First-principles data

Formula, Case, Functional, Remark, Mean optical permittivity
monoclinic (P21/c) Hf0.5Zr0.5O2 with Mg on 6.25% of the cation sites and Nb on 12.5% of the cation sites, "stress-free, one quasi-random Hf13Zr13Nb4Mg2O64 cell", HSE06 hybrid DFT, not checked against measurements, 4.48
monoclinic (P21/c) HfO2 with Sc on 3.12% of the cation sites and V on 3.12% of the cation sites, "stress-free, one quasi-random Hf30ScVO64 cell", r2SCAN+rVV10, not checked against measurements, 4.74
"ZrO2 (polar orthorhombic, Pca2_1) co-doped with La on 3.12% and Sc on 3.12% of cation sites, with charge-compensating vacancies on 1.56% of the O sublattice", "stress-free, one quasi-random Zr30LaScO63 cell", DFT (PBEsol), not checked against measurements, 5.48
"tetragonal ZrO2:Se (P42/nmc), 3.12% anion-site substitution", "stress-free, Zr32O62Se2 cell", r2SCAN meta-GGA, "not checked against measurements; the tetragonal cell is distorted, and is tetragonal only on average; the cell is held, and may deform if free", 5.24
polar orthorhombic (Pca21) Hf0.5Zr0.5O2 with Al on 3.12% of the cation sites and H on 1.56% of the anion sites, "stress-free, one quasi-random Zr16Hf15AlO63H cell", r2SCAN meta-GGA, not checked against measurements, 4.86
monoclinic P21/c Hf0.5Zr0.5O2 co-doped with Mg (6.25%) and Ta (12.5%) on the cation sublattice, "stress-free, one quasi-random Hf13Zr13Ta4Mg2O64 cell", r2SCAN+rVV10, not checked against measurements, 4.75
"HfO2 (polar orthorhombic, No. 29) doped with V on 12.5% of cation sites and N on 6.25% of anion sites", "stress-free, one quasi-random Hf28V4O60N4 cell", DFT-LDA, not checked against measurements, 5.64
"P42/nmc Hf0.5Zr0.5O2 containing 3.12 cation% Ga, 3.12 cation% Sc and compensating vacancies on 1.56% of O sites", "stress-free, one quasi-random Hf15Zr15GaScO63 cell", DFT-LDA, not checked against measurements, 5.36
polar orthorhombic (Pca21) Hf0.5Zr0.5O2 with Tm on 6.25% of the cation sites and compensating vacancies on 1.56% of the O sites, "stress-free, one quasi-random Hf15Zr15Tm2O63 cell", HSE06 hybrid DFT, not checked against measurements, 4.48
monoclinic P21/c ZrO2 co-doped with Zn (6.25%) and W (6.25%) on the cation sublattice, "stress-free, one quasi-random Zr28Zn2W2O64 cell", r2SCAN+rVV10, not checked against measurements, 5.01
tetragonal (P42/nmc) Hf0.25Zr0.75O2:La with La at a cation-site fraction of 6.25% and compensating V_O at an O-site fraction of 1.56%, "stress-free, one quasi-random Zr23Hf7La2O63 cell", r2SCAN meta-GGA, "not checked against measurements; the tetragonal cell is distorted, and is tetragonal only on average", 4.91
"C-substituted t-phase Hf0.5Zr0.5O2 (space group P42/nmc), 3.12% of anion sites C, 3.12% of O sites vacant for charge compensation", "stress-free, one quasi-random Hf16Zr16C2O60 cell", HSE06 hybrid DFT, "not checked against measurements; the tetragonal cell is distorted, and is tetragonal only on average", 4.81
"tetragonal Hf0.5Zr0.5O2:Sc,P (P42/nmc, 9.38% Sc and 9.38% P relative to all cations)", "stress-free, one quasi-random Hf13Zr13Sc3P3O64 cell", DFT (PBEsol), "not checked against measurements; the tetragonal cell is distorted, and is tetragonal only on average; the cell is held, and may deform if free", 5.07
tetragonal (P42/nmc) ZrO2 with N on 3.12% and Cl on 3.12% of the anion sites, "stress-free, Zr32O60N2Cl2 cell", DFT (PBEsol), "not checked against measurements; the tetragonal cell is distorted, and is tetragonal only on average", 5.67
"ZrO2 (polar orthorhombic, No. 29) doped with V on 3.12% of cation sites and N on 1.56% of anion sites", "stress-free, one quasi-random Zr31VO63N cell", r2SCAN+rVV10, not checked against measurements, 5.15
"tetragonal ZrO2:Zn,Mo (P42/nmc, 6.25% Zn and 6.25% Mo relative to all cations)", "stress-free, one quasi-random Zr28Zn2Mo2O64 cell", r2SCAN meta-GGA, "not checked against measurements; the tetragonal cell is distorted, and is tetragonal only on average; the cell is held, and may deform if free", 5.11